DFT results

According to TASK, GaAlO3 (R3m) (+1.6% biaxial strain in the (11-20) plane) has an average electron effective mass of 0.35 mₑ.
According to LDA, YInTeSe (R3m) has an enthalpy of formation of -1.16 eV/atom.